Calculated properties

Compound & Method & Remark & Electron barrier [eV] & Hole barrier [eV] \\
\hline
magnesium bismuthate (100) covered by copper dialuminide (101) & r²SCAN+rVV10 with HSE06 band edges & this method failed a lab check: a barrier's change between two metals on one substrate & -1.07 & 2.14 \\